Calculated properties

Compound & Space group & System & Functional & Minimum selenium–carbon separation r$_{min}$ [angstrom] & Se–C stretching force constant for the nearest C atom [eV/Å²] & Selenium–carbon separation for the 2nd to 3rd closest neighbouring carbon atoms [angstrom] & Se–C stretching force constant for the 2nd to 3rd nearest C atoms [eV/Å²] & Distance between Se and its 4th closest C neighbour [angstrom] & Se–C stretching force constant for the 4th nearest C atom [eV/Å²] \\
\hline
C & Fd-3m & Se on C's site, charge +1, 1 unpaired electron & r²SCAN & 1.79 & 19.1 & 1.80 & 13.2 & 1.84 & 15.0 \\